Calculated properties

Task: estimate the r2SCAN result for LaLuO3 in R-3 (at 300 K).
Answer: κL along a in a single 100 nm grain 4.1 W m⁻¹ K⁻¹, lattice thermal conductivity along the b axis within a single 100 nm grain 4.1 W m⁻¹ K⁻¹ and c-axis lattice thermal conductivity of a single 100 nm grain 3.4 W m⁻¹ K⁻¹

Q: What does r²SCAN+U+rVV10 give for K₂Co(CO₃)₂·4H₂O in P2₁/c?
A: The phonon contribution to the Helmholtz free energy (T = 50 K) is 166 meV per atom, the phonon contribution to the Helmholtz free energy (T = 100 K) is 164 meV per atom, the phonon contribution to the Helmholtz free energy (T = 200 K) is 157 meV per atom, the phonon contribution to the Helmholtz free energy (T = 298 K) is 144 meV per atom, the phonon contribution to the Helmholtz free energy (T = 600 K) is 78 meV per atom and the phonon contribution to the Helmholtz free energy (T = 1000 K) is -50 meV per atom.

Task: estimate the HSE06+SOC result for n-type carriers in Sr₃B₂N₄ in Pm3̄m.
Answer: absolute Seebeck coefficient S(T = 300 K) at doping level N = 1e+18 cm⁻³ -371 μV/K, absolute Seebeck coefficient S(T = 300 K) at doping level N = 1e+19 cm⁻³ -184 μV/K and absolute Seebeck coefficient S(T = 300 K) at doping level N = 1e+20 cm⁻³ -54 μV/K

Task: estimate the r²SCAN and r²SCAN+rVV10 result for C₆H₁₂N₆O₁₀Zn in P1̄.
Answer: highest LO frequency of the IR-active modes 3649 1/cm

Q: What does r²SCAN+SOC give for holes in yttrium indium fluoride (YInF₆) in Fm3̄m?
A: The absolute Seebeck coefficient S(T = 900 K) at doping level N = 1e+18 cm⁻³ is 916 μV/K, the absolute Seebeck coefficient S(T = 900 K) at doping level N = 1e+19 cm⁻³ is 717 μV/K, the absolute Seebeck coefficient S(T = 900 K) at doping level N = 1e+20 cm⁻³ is 519 μV/K and the absolute Seebeck coefficient S(T = 900 K) at doping level N = 1e+21 cm⁻³ is 320 μV/K.

Q: What does r²SCAN+rVV10 give for SrSn₂Cl₆·5H₂O in C2/c (remark: without LO-TO splitting)?
A: The highest optical phonon frequency at Γ is 3677 1/cm.

Task: estimate the HSE06+SOC result for n-type carriers in sodalite-type strontium sulfoaluminate in I4̄3m.
Answer: absolute Seebeck coefficient S(T = 600 K) at doping level N = 1e+18 cm⁻³ -494 μV/K, absolute Seebeck coefficient S(T = 600 K) at doping level N = 1e+19 cm⁻³ -299 μV/K and absolute Seebeck coefficient S(T = 600 K) at doping level N = 1e+20 cm⁻³ -124 μV/K

Q: What does HSE06+SOC give for n-type carriers in zinc-blende beryllium telluride?
A: The absolute Seebeck coefficient S(T = 600 K) at doping level N = 1e+18 cm⁻³ is -583 μV/K, the absolute Seebeck coefficient S(T = 600 K) at doping level N = 1e+19 cm⁻³ is -386 μV/K, the absolute Seebeck coefficient S(T = 600 K) at doping level N = 1e+20 cm⁻³ is -198 μV/K and the absolute Seebeck coefficient S(T = 600 K) at doping level N = 1e+21 cm⁻³ is -68 μV/K.

Q: What does r2SCAN give for thorium gold germanide (ThAu₂Ge₂) in I4/mmm (remark: has imaginary modes; without LO-TO splitting)?
A: The highest optical phonon frequency at Γ is 272 1/cm.

Q: What does r²SCAN+rVV10 give for beta-technetium trichloride (at T = 600 K)?
A: The phonon frequency below which 50% of the heat is carried is 52 1/cm and the phonon frequency below which 90% of the heat is carried is 116 1/cm.

Q: What does r2SCAN give for Ca2ZnSi2O7 in P-421m?
A: The wavenumber of the most intense infrared band is 915 1/cm, the integrated intensity of the strongest infrared absorption band is 1418 km/mol, the summed IR intensity ΣI_IR is 7120 km/mol and the highest LO frequency of the IR-active modes is 1091 1/cm.

Q: What does r2SCAN give for NiGaV3Se8 in R3m?
A: The V/N is 20.8 Å³ per atom.